Simulation summary

| Compound | Symmetry | Case | Functional | Remark | Mean phonon-defect scattering rate τ⁻¹ at 2 THz from the mass perturbation V<sub>M</sub> alone [ns⁻¹] | Mean phonon-defect scattering rate τ⁻¹ at 3 THz from the mass perturbation V<sub>M</sub> alone [ns⁻¹] | Mean phonon-defect scattering rate τ⁻¹ at 4 THz from the mass perturbation V<sub>M</sub> alone [ns⁻¹] | Mean phonon-defect scattering rate τ⁻¹ at 6 THz from the mass perturbation V<sub>M</sub> alone [ns⁻¹] | Mean phonon-defect scattering rate τ⁻¹ at 8 THz from the mass perturbation V<sub>M</sub> alone [ns⁻¹] | Mean phonon-defect scattering rate τ⁻¹ at 12 THz from the mass perturbation V<sub>M</sub> alone [ns⁻¹] |
|---|---|---|---|---|---|---|---|---|---|---|
| 4H-SiC | P63mc | Au on Si's site, 4H polytype, hexagonal (h) Si site, charge -1, 2 unpaired electrons, no free-carrier scattering, 1e20 defects/cm³ | HSE06 (partly with r2SCAN force constants) + T-matrix and Boltzmann transport | the same calculation in r2SCAN missed its lab check on dopants that give free carriers; leaves out scattering by the defect's spin or reorientation; from a small supercell, whose images affect the defect strongly; the force constants are rough | 4.3 | 56 | 770 | 130 | 63 | 69 |